First-principles data

r2SCAN+rVV10 run on LiIn3As2Te2 (space group P-4m2) finished: ρ_calc = 5.21 g cm⁻³, energy relative to competing phases = 7 meV per atom, E_coh = 3.13 eV per atom